| Crystal | Symmetry | Theory | Result |
|---|---|---|---|
| BaSrTl2I6 | R3 | DFT-PBEsol | transverse speed of sound in a polycrystal 0.764 km/s; elastic Debye temperature 71.25 K |
| W2Ru3IrCo2 | Pmm2 | SevenNet-0 (machine-learned potential) | lowest optical phonon at the zone centre (negative if imaginary) 60.02 cm⁻¹ |